DFT results

orthorhombic BaWO₄ (space group Cmcm, #63) by r2SCAN => electronic band gap at the r2SCAN level without SOC 2.53 eV
tetragonal Rb₂BaBi₂O₇ (space group I4/mmm, #139) by r2SCAN => N_5d(EF) of Ba in states/(eV·Ba atom) 0.008, N_6s(EF) of Bi in states/(eV·Bi atom) 0.013, N_6p(EF) of Bi in states/(eV·Bi atom) 0.005, N_2p(EF) of O in states/(eV·O atom) 0.31
rhombohedral LaY₂Al₉ (space group R3̄m, #166) by r2SCAN => imaginary part of the interband dielectric function at 3 eV 18, imaginary part of the interband dielectric function at 5 eV 5.9
cubic Rb₂LiGdBr₆ (space group Fm3̄m, #225) by r²SCAN+rVV10 => centroid of the occupied Br 4p PDOS (E_VBM = 0) -1.27 eV
monoclinic Tl₃PmAc₂Se₆ (space group C2/m, #12) by r²SCAN+rVV10 => shortest Pm–Se distance 2.96 angstrom, shortest Ac–Se distance 3.10 angstrom, shortest Tl–Se distance 3.30 angstrom
monoclinic Na₂Pb₂O₃ (space group C2/m, #12) by r²SCAN+rVV10 => electron effective mass 0.76 m_e
SrCaPbBr6 (space group P42nm) by r²SCAN+rVV10 => calculated direct band gap with SOC 3.47 eV
monoclinic C₁₀H₁₁MnO₃ (space group P2₁/m, #11) by r²SCAN+rVV10 => enthalpy of formation -0.3 eV per atom
orthorhombic Hf₃PN₆ (space group Cmc2₁, #36) by r2SCAN => bare plasma frequency ωpl 2.60 eV, RMS Fermi velocity 5.71 ×10⁵ m/s, ρ·λ 44.0 ×10⁻¹⁶ Ω m², lowest plasma frequency ωp 0.39 eV, ħω_p (max) 4.47 eV, product of resistivity and electron mean free path along the most favourable axis 15.2 ×10⁻¹⁶ Ω m²
tetragonal Cs₂PtBr₂F₄ (space group I4/mmm, #139) by r²SCAN + spin-orbit coupling => magnitude of the valence-band spin splitting 0.00 meV, coefficient α of the SOC-induced valence-band spin splitting 0.00 eV Å, conduction-band spin splitting 0.00 meV, spin-splitting coefficient αCB 0.00 eV Å
tetragonal Mg₂Pd₂CuZn₅ (space group P4/mbm, #127) by r2SCAN => volume per atom 16 Å³ per atom
Ca2Pt2Ag (space group Immm) by r2SCAN => N_3d(EF) of Ca in states/(eV·Ca atom) 0.18, N_5d(EF) of Pt in states/(eV·Pt atom) 0.19, N_4d(EF) of Ag in states/(eV·Ag atom) 0.057